Simulation summary

Crystal	Space group	System	Functional	Remark	Result
reaction MoH2Cp2* + O* → MoH2(Cp)* + cyclo[CH(O)CHCHCHCH]* on Mo(111)	-	-	harmonic transition-state theory on RPBE//rev-vdW-DF2	the barrier may be far too high, as the path may not begin at the reactant's lowest pose; DFT didn't follow the whole path	log10 of the reverse reaction rate per site in s⁻¹ at unit coverages and 300 °C -1.3
hydroxylated (101) face of α-cristobalite SiO$_2$ with 4.9 OH nm⁻² present as single silanols	-	band of the O-H stretch of hydrogen-bonded OH bonded to Si (one mode per cell) at the reacting site before the step O-Ru(EtCp)* + N2H4 → O-Ru(NHNH2)* + EtCpH (earlier: Ru(EtCp)(dmpd) binds at O-H and loses dmpd as Hdmpd; dmpd = 2,4-dimethylpentadienyl), simulation cell of 1.6 nm²	PBEsol	such values missed their lab check in r2SCAN+rVV10; another conformer than in r2SCAN+rVV10	harmonic wavenumber 3264 cm⁻¹
Al$_6$Re	Cmcm	off-stoichiometric, +0.2 at.% Re	PBEsol + dilute-defect thermodynamics	the same calculation in r2SCAN missed its lab check on diffusion in compounds	effective activation energy for diffusion via Al vacancies along the b axis at 300 °C (formation + migration) 1.56 eV; effective activation energy for diffusion via Al interstitials along the b axis at 300 °C (formation + migration) 2.19 eV
HfZrO$_4$	Pc	complex formed by lanthanum incorporated on the zirconium sublattice and aluminum incorporated on the hafnium sublattice, polar orthorhombic phase, Hf and Zr in alternate (001) planes, charge -1, spin 1/2, about C1 symmetry, nucleus: La with 8 O at 2.32 to 2.75 Å, part of the defect, 2.5 Å from the atom with the most spin	DD-PBE0 on HSE06 geometries	this charge is never the stable one	net spin within the atom's Voronoi cell 0.012 electrons
β-Ga$_2$O$_3$	-	complex formed by hydrogen at an interstitial site and titanium incorporated on the gallium sublattice, charge +1, spin 1/2, on the Ga site with 6 O at a mean 2.00 Å, about C1 symmetry, nucleus: Ga with 6 O at 1.92 to 2.13 Å, 3.19 Å from the atom with the most spin	r2SCAN on HSE06 geometries	the isotropic part lacks core polarization; in a test radical the isotropic part was over 25% off the all-electron value	gallium-69 contact hyperfine constant 85.4 MHz; dipolar hyperfine coupling T(⁶⁹Ga) (A∥ = A$_{iso}$ + 2T) 0.82 MHz
CHC(C)N on Co/Si-terminated CoSi$_2$(110)	-	-	RPBE//rev-vdW-DF2	the same calculation in rev-vdW-DF2 missed its lab check	reaction energy to form it from the gases CH$_4$, NH$_3$ and H$_2$ 5.42 eV
SiBr2I adsorbed on Sc/Si-terminated ScSi(010) (axes c < a < b)	-	-	rev-vdW-DF2	some starts fell apart, so it may be short-lived	net charge of the adsorbed species by Bader analysis -1.05 e; change in work function due to adsorption of one adsorbate per 1.16 nm² 1.09 eV; highest harmonic vibrational frequency of the adsorbate 339 cm⁻¹
Ni$_2$Al$_3$	P-3m1	platinum diffusion by exchange with a vacancy, Al-site substitutional–vacancy pair, vacancy also on the Al site	r2SCAN	not checked against measurements; the host rearranges differently round the pair and the lone vacancy; in the lowest pair an atom of Ni has filled the Al vacancy and left its own site empty	solute–vacancy binding energy (positive = attractive) 0.42 eV
amorphous In-Ga-Zn oxide (In:Ga:Zn = 2:1:3)	-	O atom (bonded to 1 Ga and 3 Zn; 3.13 Å from the defect) at an O vacancy holding two H (charge +2; as one H on metal and a hydroxyl; the missing O was bonded to 3 In and 1 Zn; nearest metals In at 2.1 Å, In at 2.1 Å, Zn at 2.5 Å, In at 2.6 Å and Zn at 3.2 Å)	HSE06 on r2SCAN geometries	such values missed their lab check; a learned potential made the glass; the sign means little, as η is near 1	¹⁷O quadrupole coupling constant (C_Q) -4.33 MHz
PtAl2	Fm-3m	Y migration by the vacancy mechanism, on Al's site, paired with a vacancy of Al	r2SCAN	this method missed its lab check; may not be converged with the cell's size	activation energy of diffusion at a fixed vacancy concentration 0.40 eV
rhombohedral Bi$_2$Te$_3$	R-3m	potassium incorporated on the bismuth sublattice, μ$_i$ = μ$_i$(pure element) for every species	rev-vdW-DF2 with HSE06 band edges	not checked against measurements	formation energy with the Fermi level at midgap -0.54 eV; ground-state defect charge for E$_F$ − E$_V$ = E$_g$/2 -2 e
wurtzite AlN	P6$_3$mc	complex formed by gallium incorporated on the aluminum sublattice and gallium incorporated on the aluminum sublattice, charge 0, atom: Ga with 4 N at 1.94 to 1.95 Å, part of the defect	PBEsol ΔSCF on r2SCAN geometries	such values missed their lab check, which had only other elements	Ga 2p binding energy minus that of gallium substituting for aluminum in charge state 0 -0.03 eV